DFT results

- AgLiS (Cmcm, no. 63), (010) biaxial strain, ε = +1%: PBEsol calculated electronic band gap 1.36 eV
- CoBi2GeO6 (R3), -2.25% biaxial strain in the (0001) plane: LDA calculated electronic band gap 0.00 eV